compound & case & theory & remark & initial-state O 1s core-level binding energy shift relative to the O average in the defect-free film [eV] & O 1s binding energy shift without final-state effects, relative to the same atom in the absence of the defect [eV] \\
\hline
amorphous InGaZnO4 of low density (5.24 g/cm³) & O atom (bonded to 1 In, 1 Ga and 1 Zn; 2.90 Å from the defect) at interstitial H (charge +1; as a hydroxyl; nearest metals Zn at 2.6 Å, In at 2.6 Å, In at 2.7 Å, Zn at 2.9 Å and Zn at 3.1 Å) & DFT-r2SCAN & not checked against measurements; a learned potential made the glass; without the cell's charged background, about 0.2 eV higher per unit of positive charge; with the core hole its sign may differ & 0.71 & 0.34 \\